We ran r²SCAN on Ag on Al's site in RuAl in Pm-3m and found that its q$_{Bader}$(Ag) is -0.17 e, its Ag magnetic moment is 0.0 μ_B, its relaxation volume is 4.3 Å³, its nearest Ag–Ru separation is 2.62 Å and its nearest Ag–Al separation is 2.99 Å.
We ran r²SCAN+rVV10 on single Ag atom on freestanding graphene with a divacancy whose 4 edge carbons each bind a single H (as adsorbed) and found that its QTAIM charge of Ag is 0.11 e, its local magnetic moment on the Ag atom from Hirshfeld partitioning is 0.63 μ_B, its net spin moment is 1 μ_B and its minimum Ag–C separation is 2.31 Å.